DFT results

Calculations on Nb4TiSe8Te2 (space group P3m1) with r2SCAN+rVV10 yield a DOS near EF (about ±0.4 eV) of 0.521 states/eV per atom.

With r2SCAN, we obtain for triclinic Ag₃AuCd₂O₈ (space group P1̄) (-3.6% biaxial strain in the (010) plane) a length of lattice vector a of 5.687 Å, a unit cell dimension b of 6.014 Å, a c of 6.276 Å, a density ρ of 8.573 g/cc, an average nearest-neighbor distance ⟨dNN⟩ of 2.041 Å and a d_min(Ag–first shell) of 1.984 Å.

Measurements on unstrained SnSe2 (CdI2 type, P-3m1) find a smallest direct gap of 1.97 eV (single crystal, 77 K, allowed direct transitions, optical absorption edge). With N12-SX, we obtain for 1T-stannic selenide (+0.75% biaxial strain in the (10-10) plane) a calculated smallest direct gap of 1.900 eV and a hole effective mass (harmonic mean over directions) of 0.430 m_0.

In experiments on unstrained Si (phase not stated), the hole mass is 0.16 m_e (smallest effective mass). Calculations on lonsdaleite elemental silicon (+2.25% shear strain between [0001] and [1-100]) with mBJ yield a hole effective mass (harmonic mean over directions) of 0.303 m_0.

With PBEsol, we obtain for orthorhombic Zr₂TiBi (space group Cmcm) a DOS near EF (about ±0.2 eV) of 1.101 states/eV per atom.

With SCAN0, we obtain for orthorhombic CsMg₃ZnPAs₂ (space group Pmm2) (-1.5% biaxial strain in the (010) plane, other dimensions held) a calculated smallest direct gap of 2.516 eV and a median ħω of optical transitions of 5.748 eV.

With PBEsol+DMFT, we obtain for tetragonal FeGaO₄ (space group I4₁md) (-0.8% biaxial strain in the (001) plane) a calculated electronic band gap of 1.21 eV.

With HSE06, we obtain for orthorhombic RbKC₂O₂ (space group Cmcm) (-1.5% uniaxial strain along [010]) an electron effective mass of 0.62 m_0.